Calculated properties

## Si vacancy with added 4 H near the interface of SiO2 on the polar faces of 4H-SiC, 0.7 Å from the SiO2/4H-SiC(0001) Si-face interface (interface 1), on the 4H-SiC side
HSE06 results
remark: one site in one model; the defect moves or rebonds away from this site; its depth differs with its charge
spin-only total magnetic moment of the supercell, charge state +4: 0.00 Bohr magnetons

## Ga DB (3 N back-bonds) with Zn on the Ga site, Si3N4 on polar Al0.25Ga0.75N, near-interface, 0.6 Å deep in Al0.25Ga0.75N, measured from interface 1, its cation face (0001) adjoining Si3N4
HSE06 results
remark: one site in one model
spin-only total magnetic moment of the supercell, charge state 0: 0.00 Bohr magnetons
shortest bond length of the Zn atom, to N, charge state 0: 1.958 Å
IAO charge on the zinc atom (q = 0): 1.45 e

## interstitial H near the interface of HfO2/SiO2 on Si(001), 2.0 Å into the amorphous HfO2 from interface 3, the second interface of SiO2 with HfO2, bonded to 1 O at charge +1, bonded to 2 Hf at charge -1
HSE06 results
remark: one site in one model
spin-only total magnetic moment of the supercell, charge state +1: 0.00 Bohr magnetons
shortest bond length of the H atom, to O, charge state +1: 1.000 Å
IAO charge on the hydrogen atom (q = +1): 0.36 e